DFT results

monoclinic NpSi2 [C2/c], +1.5% biaxial strain parallel to (001) by HSE → magnetic moment 0.00 μB/atom
cubic Cu2CoSn [F-43m], at the lattice parameters of Au2CoSn by AM05 → magnetic moment 0.33 μB/atom
Hf2Co6B [Fm-3m], +0.75% biaxial strain in the (001) plane by GGA-PBEsol → magnetic moment 0.23 μB/atom
hexagonal V2MoS4Se2 [P-6m2], at the lattice parameters of W2MoS4Se2 by DFT-LDA → magnetic moment 0.15 μB/atom
rhombohedral V3PO7 [R3m], 120-degree spin ordering by LDA+U → magnetic moment 0.00 μB/atom
CuSbF6 [Fm-3m] by HSE → magnetic moment 0.00 μB/atom
monoclinic Fe2Pt3Pd7 [C2/m], under +1.8% shear between [010] and [100] by HSE12s → magnetic moment 0.94 μB/atom
orthorhombic Co2Ni2Cu3 [Imm2], external pressure of 16 GPa by optB88-vdW → magnetic moment 0.55 μB/atom
rutile VO2, uniaxially strained by +2.4% along [110] by vdW-DF-cx → magnetic moment 0.33 μB/atom
tetragonal Ti3VRh4 [I4/mmm] by r²SCAN → magnetic moment 0.33 μB/atom
trigonal NbMo2Se4Te2 [P3m1] by TM → magnetic moment 0.08 μB/atom
trigonal TlRhCrO6 [P312] by r²SCAN (remark: doubtful) → magnetic moment 0.00 μB/atom
rhombohedral Ru3AlCo3 [R3m], uniaxially strained by -3.6% along [0001] by BEEF-vdW (remark: not the ground state) → magnetic moment 0.62 μB/atom
tetragonal ZrVNi2Ge4 [P4mm] by GGA-PBEsol → magnetic moment 0.09 μB/atom
tetragonal VFe8 [I4/mmm], -1.5% biaxial strain parallel to (001) by GGA-PBEsol (remark: doubtful) → magnetic moment 1.74 μB/atom
tetragonal FePt6Ni [P4/mmm] by GGA-PBEsol → magnetic moment 0.18 μB/atom